DFT-r2SCAN gives Ga1 Li3 S4 Zn1 (Cm) (spin-paired calculation) a density of 2.82 g/cm³ and a cohesive energy of 3.51 eV/atom.
r2SCAN+U predicts that Cu4 O6 Si1 (I-42d) has a largest altermagnetic splitting of 0.78 eV, a mean altermagnetic splitting of 0.174 eV and a lead of the best altermagnetic order over the best other of -2.8 meV per magnetic atom.
r2SCAN+DMFT at 600 K with a fixed double counting, paramagnetic gives NbFe2 (P6222) (double counting: fixed, bands: r2scan, kelvin: 600) a paramagnet's gap by DMFT of 0.0 eV, a paramagnet's largest lasting local moment along one axis by DMFT of 1.06 μB and a largest instantaneous local moment along one axis by DMFT of 2.04 μB.
DFT-r2SCAN predicts that Mn2 N5 Ti3 (P4/mmm) has a formation energy of -1.40 eV per atom.